With r2SCAN+SOC, we obtain for a (110) slab of ZrAg$_{5}$ [P4/mmm, #123] (thickness t = 6.2 Å) a workfunction of 4.09 eV.
Calculations on a (101) slab of Y$_{3}$Pt$_{2}$Ni [P4/mmm, #123] (thickness t = 13.0 Å) with DFT-r2SCAN yield a workfunction of 3.57 eV.
With HISS, we obtain for the neutral point defect v$_{\mathrm{Sb}}$ (next to 5 Ga and 2 Sb) in InGa$_{3}$AsSb$_{3}$ [Cm, #8] (cell size N$_{atoms}$ = 32) an electronic density of states near the Fermi level (within about 0.4 eV) of 0.311 states/eV per atom.
With r2SCAN+rVV10, we obtain for a (110) slab of MnGa$_{2}$O$_{4}$ [C2/m, #12] (thickness t = 5.7 Å) (remark: not the ground state) an ionization energy of 4.64 eV.